First-principles data

formula	symmetry	case	theory	remark	result
Heusler YAg₂In	-	(100)-oriented surface, terminated by 2 Ag, with YIn beneath	r2SCAN	-	work function φ 4.08 eV
HfS2	R-3m	(0001) surface, ending in S over Hf, S and S	r2SCAN+rVV10	-	surface energy σ 0.16 J/m^2
hexagonal strontium ruthenium oxide SrRu₂O₆	P6₃/mcm	(0001)-oriented surface, terminated by a half-occupied layer of Sr, with 3 O beneath, from the bulk band edges	HSE06	-	valence band maximum below the vacuum level 4.64 eV
scheelite-type BaMoO4	I41/a	(110) surface, ending in O over O, from the bulk band edges	HSE06	-	conduction band minimum below the vacuum level 2.62 eV
La2ZnPtO6	P21/c	Pt on La's site, in the growth that favours it most	r2SCAN with HSE06 band edges	further charges may be stable	ΔEf(q = +2) with the Fermi energy at the VBM 1.79 eV; ΔEf(q = +1) with the Fermi energy at the VBM 1.50 eV; ΔEf(q = 0) with the Fermi energy at the VBM 2.95 eV; ΔEf(q = -1) with the Fermi energy at the VBM 4.41 eV
Sr6SnO8	Fm-3m	Sb on Sn's site, in the growth that favours it most	r2SCAN with HSE06 band edges	further charges may be stable	ΔEf(q = +1) with the Fermi energy at the VBM -3.21 eV; ΔEf(q = -1) with the Fermi energy at the VBM 4.30 eV
bixbyite In₂O₃	-	Mo-F pair (Mo_In–Fᵢ)	PBE0	-	(1+/0) level relative to the valence band maximum 2.93 eV
orthorhombic Sr₂SiO₄	Fddd	(111)-oriented surface, Sr-terminated, with O beneath, from the bulk band edges	r2SCAN	-	conduction band minimum below the vacuum level -1.26 eV
Cu₃Sb₀.₈₇₅As₀.₁₂₅S₄	I4̄2m	random solid solution	r2SCAN	The semilocal gap was 0.15 eV narrower at other k-points than at the end members' valleys, so the gap is too wide by about that	alloy mixing energy E_mix 1.1 meV per atom; interaction parameter Ω 0.079 eV per shared site; mass density 4.70 g/cc; volume expansion relative to Vegard's rule 0.0 %
magnesium oxide MgO	-	neutral O vacancy (V_O), rock-salt, charge state 0	RPA+ on HSE06's orbitals	this method missed its lab check	defect formation energy (reference: ½ O₂, isolated molecule) 7.53 eV
monoclinic AgMo₃O₆(PO₄)₂	P2₁/m	(101̄)-oriented surface, O-terminated, with MoO₃ beneath	r2SCAN+U	-	outward shift δz of outer O atoms with respect to mid-slab 0.87 Å
tetragonal ordered Mg₀.₂Cd₀.₈O	I4̄	(110)-oriented surface, terminated by a half-occupied layer of O, with Cd and O beneath, from the bulk band edges	r2SCAN	-	valence band maximum below the vacuum level 5.79 eV